DFT results

Calculations on the Ge_{Al}–Ge_{Al} pair in corundum (alumina) (charge -1, spin 1/2, about C1 symmetry, nucleus: O with 2 Al at 1.80 to 1.92 Å and 2 Ge at 1.90 to 2.15 Å, 1.9 Å from the atom with the most spin) with PBEsol on HSE06 geometries (remark: this charge is never the stable one) yield a ¹⁷O hyperfine coupling (A_xx + A_yy + A_zz)/3 of -27.5 MHz, a ¹⁷O anisotropic hfi parameter (A∥ − a)/2 of -10.5 MHz, a ¹⁷O C_Q of 3.73 MHz and a net spin within the atom's Voronoi cell of 0.063 electrons.